First-principles data

triclinic ordered AgCd0.5Zn1.5GaS4 in P1, #1, V_Ga defect, on the 1a site, fractional coordinates 0.49, 0.34, 1.0 | r2SCAN with HSE06 band edges | no. of unpaired e⁻ (charge +2): 1 | no. of unpaired e⁻ (charge +1): 0.00 | no. of unpaired e⁻ (charge 0): 1 | no. of unpaired e⁻ (charge -1): 0.00 | no. of unpaired e⁻ (charge -2): 1 | no. of unpaired e⁻ (charge -3): 0.00